Simulation summary

crystal; symmetry; theory; remark; θ_D from the mean sound velocity [K]
CaIrGaZn; R3m, No. 160; PBEsol; -; 221.1
CuGeBiTe; R3m, No. 160; PBEsol; -; 180.0
In4Al2NAs5; Pm; PBEsol; -; 278.1
KIn2F7; Cmmm, No. 65; PBEsol; -; 322.6
Nb4MoN5; Amm2, No. 38; PBEsol; -; 784.8
Li3AgBr2; I4/mmm, No. 139; PBEsol; -; 233.6
Zr2Nb2CN3; Cmmm; PBEsol; -; 685.5
ordered BeS0.2Se0.8; R3m, No. 160; PBEsol; -; 485.9
Pb2SiGe2C; P3m1, No. 156; PET-MAD-S 1.6 (machine-learned potential); -; 238.7
V5Cu; Cmmm, No. 65; HSE06; -; 364.6
Na2CaCl4; C2/m, No. 12; HSE06; -; 203.5
SrSbO2Cl; Cmcm; GAM; -; 240.2
SrMg3O4; Cmmm, No. 65; PBEsol; -; 655.6
Mg3BN3; P63/m; PET-OMat-S (machine-learned potential); -; 826.2
AlNbO4; P2/c, No. 13; PBEsol; -; 652.6
ZrSi2C3; Imm2, No. 44; PBEsol; -; 543.6
La2OsPd; Amm2, No. 38; PBEsol; doubtful: it relaxed to a cell whose proportions differ from the given one's by over 8%; 143.3
NbInGa; Cmcm, No. 63; PBEsol; -; 374.9
Pb3Ge5; Pmm2, No. 25; LDA; -; 204.6
CsLiMgTe2; I-4m2; PBEsol; -; 177.0
ordered Ba0.25Sr0.75BrI; I4mm, No. 107; PBEsol; -; 142.0
Mg2ScAg; F-43m; PBEsol; -; 331.9
ZrIn2Ga; P4/mmm; PBEsol; -; 284.5
ordered IrGa0.5Al0.5; P4/mmm, No. 123; SG4; -; 309.0
ScGaCO; R-3m, No. 166; PBEsol; -; 677.6
ordered Cs0.5Rb0.5HCl2; I422, No. 97; PBEsol+D3(BJ); -; 180.4
SrPdZn; P-6m2, No. 187; HSE06; -; 205.3
Mg3In2Se6; R3; r2SCAN; -; 209.9
PtPd2Mg; P4/mmm, No. 123; PBEsol; -; 303.3
TiMo2VSi4; Pmm2, No. 25; PBEsol; -; 461.1
LaScCu2; P4/mmm; PBEsol; -; 269.6
InGa2NAs2; Imm2, No. 44; HSE06; -; 348.8